Computed values

Within r²SCAN, brittle cleavage along a (111) sheet of V solutes occupying Rh lattice sites in Rh (rhodium metal) (space group Fm3̄m) (V areal density 4.0 nm⁻², i.e. 1 per 4 in-plane primitive cells, uncharged cell, interlayer spacing 2.19 Å at the cut) (remark: not checked against measurements; r2SCAN probably overstates the clean faces' magnetism) is found to have a Griffith work of fracture after relaxation (both fracture surfaces together) of 4.81 J m-2. Within r²SCAN, (111) cleavage with In replacing Cu atoms at the fracture plane in Cu (copper) (space group Fm3̄m) (In areal density 6.03 nm⁻², i.e. 1 per 3 in-plane primitive cells, uncharged cell, interlayer spacing 2.06 Å at the cut) (remark: not checked against measurements) is found to have a Griffith work of fracture after relaxation (both fracture surfaces together) of 1.907 J m-2. Within PBEsol on rescaled r2SCAN geometries, decohesion between adjacent (110) planes in NiSi (nickel monosilicide) (space group Pnma) (MnP-type lattice (b shortest, c longest axis), corrugated cut interlocking by 0.40 Å, Si-terminated on both faces) (remark: not checked against measurements) is found to have a relaxed cleavage energy (sum over both faces, 1×1 cell) of 4.13 J m-2. (111) cleavage with In replacing Ir atoms at the fracture plane in Ir (iridium) (space group Fm3̄m) (In areal density 3.91 nm⁻², i.e. 1 per 4 in-plane primitive cells, uncharged cell, interlayer spacing 2.22 Å at the cut) was studied in RPBE on rescaled r2SCAN geometries (remark: not checked against measurements), where its Griffith work of fracture after relaxation (both fracture surfaces together) equals 3.20 J m-2. Cleavage on the (11-20) plane of Hf (space group P63/mmc) (cut between atomic planes 1.60 Å apart) was studied in r2SCAN+rVV10 on r2SCAN geometries (remark: not checked against measurements; r2SCAN probably overstates the clean faces' magnetism), where its relaxed cleavage energy (sum over both faces, 1×1 cell) equals 4.45 J m-2, its rigid W_sep (both faces together, unrelaxed) equals 4.78 J m-2 and its σ_max of the rigid traction–separation curve (estimated at the r²SCAN peak position) equals 21.5 GPa. Within r2SCAN+rVV10 on r2SCAN geometries, decohesion between adjacent (011̄2) planes in Mg (magnesium metal) (space group P6₃/mmc) (stepped cleavage surface, 3.17 Å × 15.06 Å surface cell) (remark: not checked against measurements) is found to have a relaxed cleavage energy (sum over both faces, most stable structure found in r2SCAN) of 1.748 J m-2. Within HSE06 on r2SCAN geometries, decohesion between adjacent (011̄2) planes in SiO₂ (silicon dioxide) (space group P3₁21) (low quartz, separated between planes spaced 0.23 Å, outermost atoms O on one surface and Si on the other) (remark: not checked against measurements; a lower magnetic state may have been missed; may depend on the slab's thickness; the slab may have begun to change phase, so it may depend on the thickness; the clean faces are a reconstruction, which may need heat to form; the indices depend on the axes' setting, which may be turned 180° about c from the usual one) is found to have a relaxed cleavage energy (sum over both faces, 1×1 cell) of 2.57 J m-2. Within r²SCAN, decohesion between adjacent (001) planes in BaTiO₃ (BTO) (space group P4mm) (tetragonal perovskite, cleaved between planes 1.97 Å apart, O-terminated on one face and Ba-terminated on the other) (remark: not checked against measurements; in r2SCAN the structure is unstable, or nearly so, even before it's strained; may depend on the slab's thickness) is found to have a relaxed cleavage energy (sum over both faces, 1×1 cell) of 2.71 J m-2, a rigid W_sep (both faces together, unrelaxed) of 3.10 J m-2 and an unrelaxed work of separation per bond broken of 0.76 eV. Within r²SCAN, cleavage on the (110) plane of Si2N2O (space group Cmc21) (sinoite structure, axes c < b < a, cut between atomic planes 1.47 Å apart, with N outermost on both sides) (remark: not checked against measurements) is found to have a relaxed cleavage energy (sum over both faces, 1×1 cell) of 4.07 J m-2, a rigid W_sep (both faces together, unrelaxed) of 5.74 J m-2, a critical cleavage stress σ_c for rigid separation of 44.9 GPa, a crack opening at the maximum of the traction–separation curve of 0.45 Å and an unrelaxed work of separation per bond broken of 4.54 eV. Decohesion between adjacent (100) planes in CuPd (space group Pm3̄m) (complementary Cu- and Pd-terminated surfaces, initial interplanar distance 1.49 Å at the cleavage plane) was studied in PBEsol on rescaled r2SCAN geometries (remark: not checked against measurements), where its relaxed cleavage energy (sum over both faces, 1×1 cell) equals 4.05 J m-2, its rigid W_sep (both faces together, unrelaxed) equals 4.08 J m-2 and its σ_max of the rigid traction–separation curve (estimated at the r²SCAN peak position) equals 25.6 GPa. Decohesion between adjacent (100) planes in CdTe (cadmium telluride) (space group F4̄3m) (complementary Te- and Cd-terminated surfaces, initial interplanar distance 1.64 Å at the cleavage plane) was studied in r2SCAN+rVV10 on r2SCAN geometries (remark: not checked against measurements; the clean faces are a reconstruction, which may need heat to form; may depend on the slab's thickness), where its relaxed cleavage energy (sum over both faces, 1×1 cell) equals 2.24 J m-2. Within r2SCAN+rVV10 on r2SCAN geometries, decohesion between adjacent (0001) planes in Si (silicon) (space group P6₃/mmc) (lonsdaleite-type (2H) structure, cleaved between planes 2.37 Å apart) (remark: not checked against measurements; may depend on the slab's thickness) is found to have a relaxed cleavage energy (sum over both faces, 1×1 cell) of 3.48 J m-2.